Simulation summary

## Mn2TiVO6 in P1
r2SCAN+U results
volumetric mass density: 4.70 g/cm³

## RbKIBr in Pmmn
DFT (PBE) results
E_form: -1.6 eV per atom

## TlLaTe2 in P63/mmc
HSE06 hybrid DFT results
calculated electronic band gap: 1.7 eV

## CsInS2 in I4/mcm
DFT (PBE) results
V/N: 32 Å^3/atom